Computed values

MoW₂Sn₆ (C222)
functional: GGA-PBE
shear sound speed (polycrystalline): 2.506 km/s
Debye temperature from elastic constants: 306.4 K

Cd₆TeSSe₄ (Cm)
functional: MACE-MPA-0 (machine-learned potential)
shear sound speed (polycrystalline): 1.615 km/s
Debye temperature from elastic constants: 172.8 K

BaSrCd₄P₄ (C2/m)
functional: PET-MAD-S 1.6 (machine-learned potential)
shear sound speed (polycrystalline): 2.489 km/s
Debye temperature from elastic constants: 281.7 K

MnCoSn₂O₆ (R3)
functional: rigid-ion Morse (force field)
remark: not the ground state
shear sound speed (polycrystalline): 3.793 km/s
Debye temperature from elastic constants: 556.4 K

HfZrN₂O (Cm)
functional: MACE-MPA-0+D3(BJ) (machine-learned potential)
shear sound speed (polycrystalline): 3.021 km/s
Debye temperature from elastic constants: 440.8 K

Na2BaMgPNO8 (P3)
functional: GGA-PBE
shear sound speed (polycrystalline): 3.234 km/s
Debye temperature from elastic constants: 465.1 K

Cd₃HgTe₃S (Cm)
functional: SevenNet-l3i5 (machine-learned potential)
shear sound speed (polycrystalline): 1.417 km/s
Debye temperature from elastic constants: 146.6 K

Cs5KTe2H2 (I4/mmm)
functional: PBE+D3(BJ)
shear sound speed (polycrystalline): 1.585 km/s
Debye temperature from elastic constants: 153.1 K

ZrTiV2Si8 (C222)
functional: PET-OMAD-S (machine-learned potential)
shear sound speed (polycrystalline): 4.795 km/s
Debye temperature from elastic constants: 658.2 K

Cs₂TeSe₂ (Cmc2₁)
functional: MACE-MPA-0 (machine-learned potential)
shear sound speed (polycrystalline): 1.152 km/s
Debye temperature from elastic constants: 109.8 K

Cd₃Hg₃Be₂Zn₄S₁₂ (Cm)
functional: PET-OMat-S+D3(BJ) (machine-learned potential)
shear sound speed (polycrystalline): 2.079 km/s
Debye temperature from elastic constants: 251.2 K

AsP3Nb4O16 (P1)
functional: SevenNet-0 (machine-learned potential)
shear sound speed (polycrystalline): 2.742 km/s
Debye temperature from elastic constants: 376.9 K

Pb₆TeS₂Se₃ (Cm)
functional: PET-OMAD-S (machine-learned potential)
shear sound speed (polycrystalline): 1.571 km/s
Debye temperature from elastic constants: 170.1 K

InGa₃S₆ (R3)
functional: PET-OMat-S (machine-learned potential)
shear sound speed (polycrystalline): 2.243 km/s
Debye temperature from elastic constants: 278.3 K

Ba₃MgZn₂B₃O₉F₃ (R3)
functional: SevenNet-l3i5 (machine-learned potential)
shear sound speed (polycrystalline): 2.570 km/s
Debye temperature from elastic constants: 354.6 K

La₂AlGaO₆ (C2/m)
functional: r2SCAN+D3(BJ)
shear sound speed (polycrystalline): 2.939 km/s
Debye temperature from elastic constants: 440.0 K